Simulation summary

Task: estimate the PET-OMAD-S (machine-learned potential) result for monoclinic SrSnSeS [Cm].
Answer: formation energy -1.30 eV/atom

Q: What does HSE give for orthorhombic Ni5Ga6 [Immm] (remark: doubtful: it includes the strain energy of another functional's geometry)?
A: The formation energy is -0.44 eV/atom.

Q: What does LDA give for orthorhombic Li5Sc3 [Cmmm]?
A: The formation energy is 0.23 eV/atom.

Q: What does GAM give for hexagonal Ca2RhIn3 [P63/mmc] (remark: doubtful: it includes the strain energy of another functional's geometry)?
A: The formation energy is -0.24 eV/atom.

Task: estimate the WC result for tetragonal Ti5Rh4Pt [P4/mmm] (remark: doubtful: it includes the strain energy of another functional's geometry).
Answer: formation energy -0.79 eV/atom

Q: What does WC give for Ba2Pb4HfO8 [I4/mmm] (remark: doubtful: it includes the strain energy of another functional's geometry)?
A: The formation energy is -2.02 eV/atom.

Task: estimate the OFR2 result for monoclinic RbO2F2 [C2/m] (remark: doubtful: it includes the strain energy of another functional's geometry).
Answer: formation energy -1.02 eV/atom

Q: What does GGA-PBEsol give for tetragonal Pd4Si [P4/nbm]?
A: The formation energy is -0.47 eV/atom.

Task: estimate the r²SCAN+rVV10+SOC result for monoclinic ordered Mg0.5Cd0.25Hg0.25Se [Cm] (remark: doubtful: it includes the strain energy of another functional's geometry).
Answer: formation energy -0.96 eV/atom

Task: estimate the r²SCAN result for tetragonal Rh12CoNi3 [P4/mmm].
Answer: formation energy 0.02 eV/atom

Task: estimate the rMS-RPBEl result for Rb5ClI4 [Immm] (remark: doubtful: it includes the strain energy of another functional's geometry).
Answer: formation energy -1.62 eV/atom

Q: What does r²SCAN+D3(BJ) give for monoclinic ordered Al0.5In0.25Ga0.25Te0.25Se0.75 [Pm] (remark: doubtful: it includes the strain energy of another functional's geometry)?
A: The formation energy is -0.64 eV/atom.

Task: estimate the LDA result for Cs2TiBr5I [I4mm] (remark: doubtful: it includes the strain energy of another functional's geometry).
Answer: formation energy -1.82 eV/atom

Q: What does GGA-PBEsol give for trigonal RbKNaSb [P-3m1]?
A: The formation energy is -0.43 eV/atom.

Q: What does PET-OMAD-S (machine-learned potential) give for orthorhombic ordered InP0.5As0.5 [Pca21]?
A: The formation energy is -0.10 eV/atom.

Task: estimate the SOGGA result for hexagonal SrPtIn [P-62m] (remark: doubtful: it includes the strain energy of another functional's geometry).
Answer: formation energy -0.67 eV/atom

Task: estimate the SevenNet-0 (machine-learned potential) result for monoclinic Tl3CdBi [P21/m] (remark: doubtful: it relaxed to a cell whose proportions differ from the given one's by over 8%).
Answer: formation energy 0.00 eV/atom

Q: What does MACE-MPA-0 (machine-learned potential) give for orthorhombic HfZr2N [Cmc21]?
A: The formation energy is -0.95 eV/atom.

Q: What does SevenNet-l3i5+D3(BJ) (machine-learned potential) give for Cs2MgZnTl2F8 [Amm2]?
A: The formation energy is -2.64 eV/atom.

Task: estimate the rev-vdW-DF2 result for InGa3S4 [Cm].
Answer: formation energy -0.68 eV/atom

Q: What does r²SCAN give for tetragonal ZrScTi2Ni8Al4 [I4/mmm]?
A: The formation energy is -0.64 eV/atom.

Q: What does GGA-PBEsol give for Pb8Se3Te5 [P2/m]?
A: The formation energy is -0.42 eV/atom.

Q: What does HSE give for Pt6Cu5Al [Cmmm] (remark: doubtful: it includes the strain energy of another functional's geometry)?
A: The formation energy is -0.43 eV/atom.

Task: estimate the OFR2 result for Pt2GeSi [Pmc21] (remark: doubtful: it includes the strain energy of another functional's geometry).
Answer: formation energy -0.56 eV/atom

Q: What does SevenNet-l3i5 (machine-learned potential) give for orthorhombic W4ReMo3Sn4 [Amm2]?
A: The formation energy is 0.11 eV/atom.

Task: estimate the PET-OMAD-S (machine-learned potential) result for Ca4GeS5 [I4].
Answer: formation energy -1.82 eV/atom

Task: estimate the TM result for tetragonal Rb2In3 [I4/mmm] (remark: doubtful: it includes the strain energy of another functional's geometry).
Answer: formation energy -0.12 eV/atom

Q: What does GGA-PBEsol give for monoclinic AcLaS4 [Cm]?
A: The formation energy is -1.89 eV/atom.

Q: What does GGA-PBEsol give for La3YSc2O6 [C2/m]?
A: The formation energy is -2.92 eV/atom.

Q: What does r²SCAN+D3(BJ) give for triclinic ordered HfNbSe1.5S0.5Te2 [P1]?
A: The formation energy is -0.99 eV/atom.

Q: What does GGA-PBEsol give for rhombohedral KNa2YBr6 [R3]?
A: The formation energy is -1.88 eV/atom.

Task: estimate the PBEsol+D3(BJ) result for monoclinic BiSb5Se9 [Cm] (remark: doubtful: it includes the strain energy of another functional's geometry).
Answer: formation energy -0.28 eV/atom